First-principles data

sixfold-coordinated site on the α-AlF3 (01-12) surface, reaction Al* + 3 F* → Al vacancy + AlF3(g) at a top Al atom (originally bonded to 6 F), 1.92 nm² cell by ωB97M-V//r2SCAN+rVV10 (remark: not checked against measurements) => desorption energy of the etch product 5.52 eV
fluorinated alpha-Al2O3(0001), 15.3 F/nm², reaction Al(hfac)* + 2 F* → Al vacancy + AlF2(hfac)(g) at a top Al atom (originally bonded to 3 O and 3 F), 1.37 nm² cell by r2SCAN+rVV10 (remark: not checked against measurements; a state may be metastable) => desorption energy of the etch product 2.23 eV